Computed values

r2SCAN+U+rVV10 shifted to the HSE06 gap gives monoclinic RbKMn2Br6 (C2/c, monoclinic) a refractive index at 589 nm at 13° to the c axis of 1.73, a real part of the refractive index for E ∥ b at 589 nm of 1.74 and a real part of the refractive index at 589 nm with the electric field 28° off the a axis of 1.75.
r2SCAN+rVV10 shifted to the HSE06 gap predicts that rhombohedral Ca2PI (R-3m, rhombohedral) has an ordinary-ray index of refraction at a wavelength of 589 nm of 2.57 and a refractive index along the c axis at 589 nm of 2.52.
r2SCAN+U shifted to the HSE06 gap predicts that vistepite (Mn4SnH2Si4B2O18) has a refractive index at 589 nm at 45° to the c axis of 1.69, a real part of the refractive index at 589 nm with the electric field 3° off the a axis of 1.70 and a n(589 nm) at 34° from the b axis of 1.70.
r2SCAN+rVV10 shifted to the HSE06 gap gives monoclinic Mn(NH2)2F2 (C2/m, monoclinic) a refractive index at 589 nm at 32° to the c axis of 1.86, a real part of the refractive index at 589 nm with the electric field 48° off the a axis of 1.96 and a real part of the refractive index for E ∥ b at 589 nm of 2.37.
r2SCAN+rVV10 shifted to the HSE06 gap gives rhombohedral K3Na3MgCl8 (R-3m, rhombohedral) an ordinary-ray index of refraction at a wavelength of 589 nm of 1.58 and a refractive index along the c axis at 589 nm of 1.59.
r2SCAN+rVV10 shifted to the HSE06 gap gives trigonal CsSmMgCl6 (P312, trigonal) an ordinary-ray index of refraction at a wavelength of 589 nm of 1.65 and a refractive index along the c axis at 589 nm of 1.63.
r2SCAN shifted to the HSE06 gap gives orthorhombic CaYCuTeS2 (Cmcm, orthorhombic) a RI at 589 nm (along a) of 2.75, a real part of the refractive index for E ∥ b at 589 nm of 2.76 and a refractive index along the c axis at 589 nm of 2.84.
r2SCAN shifted to the HSE06 gap predicts that orthorhombic PbSnO4 (Cmmm, orthorhombic) has a RI at 589 nm (along a) of 2.43, a real part of the refractive index for E ∥ b at 589 nm of 2.53 and a refractive index along the c axis at 589 nm of 2.36.
r2SCAN shifted to the HSE06 gap predicts that trigonal LiAcPuO6 (P312, trigonal) has an ordinary-ray index of refraction at a wavelength of 589 nm of 2.39 and a refractive index along the c axis at 589 nm of 2.52.
r2SCAN shifted to the HSE06 gap gives Na5AuO2Se (P4/mmm) an ordinary-ray index of refraction at a wavelength of 589 nm of 1.88 and a refractive index along the c axis at 589 nm of 2.00.
r2SCAN+rVV10 shifted to the HSE06 gap gives trigonal GeSiCl (P-3m1, trigonal) an ordinary-ray index of refraction at a wavelength of 589 nm of 3.14 and a refractive index along the c axis at 589 nm of 2.57.
r2SCAN shifted to the HSE06 gap gives monoclinic LaTmS3 (P2_1/m, monoclinic) a RI at 589 nm (close to the ab-plane normal) of 2.74, a real part of the refractive index for E ∥ b at 589 nm of 2.75 and a real part of the refractive index at 589 nm with the electric field 8° off the a axis of 2.77.
r2SCAN+rVV10 shifted to the HSE06 gap predicts that monoclinic InBrF (C2/m, monoclinic) has a refractive index at 589 nm at 26° to the c axis of 1.81, a real part of the refractive index for E ∥ b at 589 nm of 2.03 and a real part of the refractive index at 589 nm with the electric field 58° off the a axis of 2.23.
r2SCAN+U+rVV10 shifted to the HSE06 gap gives tetragonal K2VCl4F (P4/mmm, tetragonal) an ordinary-ray index of refraction at a wavelength of 589 nm of 1.71 and a refractive index along the c axis at 589 nm of 1.60.
r2SCAN shifted to the HSE06 gap predicts that monoclinic TlRuV2O8 (C2/m, monoclinic) has a real part of the refractive index at 589 nm with the electric field 14° off the a axis of 2.47, a refractive index at 589 nm at 19° to the c axis of 2.71 and a n(589 nm) at 23° from the b axis of 2.86.
r2SCAN+rVV10 shifted to the HSE06 gap gives tetragonal KLi2NbSe4 (I-42m, tetragonal) an ordinary-ray index of refraction at a wavelength of 589 nm of 2.68 and a refractive index along the c axis at 589 nm of 2.75.
r2SCAN+rVV10 shifted to the HSE06 gap predicts that monoclinic Cs3Ca2NpSe6 (C2/m, monoclinic) has a RI at 589 nm (close to the ab-plane normal) of 2.48, a real part of the refractive index for E ∥ b at 589 nm of 2.95 and a real part of the refractive index at 589 nm with the electric field 9° off the a axis of 3.29.
r2SCAN shifted to the HSE06 gap predicts that KUTaO6 (Imma) has a RI at 589 nm (along a) of 2.03, a real part of the refractive index for E ∥ b at 589 nm of 2.03 and a refractive index along the c axis at 589 nm of 2.00.
r2SCAN shifted to the HSE06 gap gives triclinic Li3CuNb4O12 (P1, triclinic) a n(589 nm) at 30° from the b axis of 2.31, a refractive index at 589 nm at 36° to the c axis of 2.48 and a real part of the refractive index at 589 nm with the electric field 4° off the a axis of 2.50.
r2SCAN+U shifted to the HSE06 gap gives monoclinic RbMnMo2O8 (C2/m, monoclinic) a real part of the refractive index at 589 nm with the electric field 37° off the a axis of 1.89, a refractive index at 589 nm at 41° to the c axis of 1.93 and a n(589 nm) at 9° from the b axis of 1.93.
r2SCAN shifted to the HSE06 gap with spin–orbit coupling gives orthorhombic BiClF2 (Cmcm, orthorhombic) a RI at 589 nm (along a) of 2.20, a real part of the refractive index for E ∥ b at 589 nm of 2.53 and a refractive index along the c axis at 589 nm of 1.97.
r2SCAN shifted to the HSE06 gap gives monoclinic Na2MnSe2S (C2/m, monoclinic) a real part of the refractive index at 589 nm with the electric field 7° off the a axis of 2.67, a RI at 589 nm (close to the ab-plane normal) of 2.99 and a real part of the refractive index for E ∥ b at 589 nm of 3.26.
r2SCAN+rVV10 shifted to the HSE06 gap gives monoclinic C16H19FO (P2_1, monoclinic) a refractive index at 589 nm at 39° to the c axis of 1.62, a real part of the refractive index for E ∥ b at 589 nm of 1.75 and a real part of the refractive index at 589 nm with the electric field 18° off the a axis of 1.76.
r2SCAN shifted to the HSE06 gap predicts that monoclinic SrAgCrSe3 (P2_1/m, monoclinic) has a principal refractive index at 589 nm (axis close to the bc-plane normal) of 3.32, a refractive index at 589 nm at 8° to the c axis of 3.68 and a real part of the refractive index for E ∥ b at 589 nm of 3.74.
r2SCAN+U shifted to the HSE06 gap predicts that Sr2LaWO6 (P-1) has a n(589 nm) at 31° from the b axis of 2.09, a refractive index at 589 nm at 31° to the c axis of 2.11 and a principal refractive index at 589 nm (axis close to the bc-plane normal) of 2.18.
r2SCAN shifted to the HSE06 gap gives tetragonal AgZn2GaS4 (I-42m, tetragonal) an ordinary-ray index of refraction at a wavelength of 589 nm of 2.49 and a refractive index along the c axis at 589 nm of 2.47.
r2SCAN shifted to the HSE06 gap predicts that SnGeF6 (C2/c) has a real part of the refractive index for E ∥ b at 589 nm of 1.64, a refractive index at 589 nm at 30° to the c axis of 1.65 and a real part of the refractive index at 589 nm with the electric field 17° off the a axis of 1.66.
r2SCAN shifted to the HSE06 gap gives rhombohedral LiBiIn4S8 (R3m, rhombohedral) an ordinary-ray index of refraction at a wavelength of 589 nm of 2.85 and a refractive index along the c axis at 589 nm of 2.96.
r2SCAN+U shifted to the HSE06 gap gives trigonal LiInUCl6 (P-31c, trigonal) an ordinary-ray index of refraction at a wavelength of 589 nm of 1.85 and a refractive index along the c axis at 589 nm of 1.86.
r2SCAN shifted to the HSE06 gap gives monoclinic TiSn(PO4)2 (P2_1/m, monoclinic) a real part of the refractive index at 589 nm with the electric field 37° off the a axis of 1.96, a refractive index at 589 nm at 48° to the c axis of 2.10 and a real part of the refractive index for E ∥ b at 589 nm of 2.13.
r2SCAN+rVV10 shifted to the HSE06 gap gives monoclinic Ag2PuBr8 (C2/m, monoclinic) a refractive index at 589 nm at 33° to the c axis of 1.63, a real part of the refractive index for E ∥ b at 589 nm of 2.06 and a real part of the refractive index at 589 nm with the electric field 55° off the a axis of 2.66.
r2SCAN shifted to the HSE06 gap gives InIrSe3 (C2/m) a refractive index at 589 nm at 48° to the c axis of 4.10, a real part of the refractive index at 589 nm with the electric field 24° off the a axis of 4.42 and a real part of the refractive index for E ∥ b at 589 nm of 4.79.